Calculated properties

According to DFT-r2SCAN, Sr₂AlIn [Cm, No. 8] (remark: doubtful: the cell and its end members may not have kept one structure) has a mixing energy relative to SrAl and SrIn in the R3̄m structure of 15.95 meV/atom.